Computed values

| Crystal | System | Functional | Remark | Transition level above valence band of monolayer WSe2 (-2/-3) [eV] |
|---|---|---|---|---|
| a Se vacancy with added O near the interface of amorphous Al2O3 on monolayer WSe2 | 1.6 Å into the monolayer WSe2 from interface 1 | r²SCAN+rVV10 | one site in one model; one charge is only metastable; includes a wider rearrangement of the stack; an unsure charge correction; the same calculation in HSE06 missed its lab check | 1.75 |